AlTaO4 (aluminum tantalate) (space group Cmmm); PBEsol; ΔE_f: -3.0 eV atom⁻¹
La2SnN (space group R-3m); LDA; ΔE_f: -1.1 eV atom⁻¹
Cs4SiGeS6 (space group Cm); r2SCAN; ΔE_f: -1.3 eV atom⁻¹
SnInRhRu (space group F-43m); PBEsol; ΔE_f: -0.2 eV atom⁻¹
InSnRbBr5Cl (space group P1); PBEsol; ΔE_f: -1.2 eV atom⁻¹
AlNiCaSi2 (space group I-4m2); HSE06; ΔE_f: -0.5 eV atom⁻¹
Ga7As6Bi (space group I-4m2); r2SCAN; ΔE_f: -0.4 eV atom⁻¹
GeP (space group R3m); HSE06+D3(BJ) (remark: doubtful: it includes the strain energy of another functional's geometry); ΔE_f: 0.0 eV atom⁻¹ [experiment: GeP (C2/m): formation enthalpy -21 kJ/mol (298.15 K)]
Pd3Bi (space group Pmmn); r2SCAN; ΔE_f: -0.2 eV atom⁻¹
Mg4Rh3Cu (space group R-3m); PET-OMat-S (machine-learned potential); ΔE_f: -0.4 eV atom⁻¹
Nb2CrTaV2C6 (space group C2); MACE-MPA-0 (machine-learned potential) (remark: not the ground state); ΔE_f: -0.4 eV atom⁻¹
Bi4MgO8 (space group P-1); HSE06; ΔE_f: -1.2 eV atom⁻¹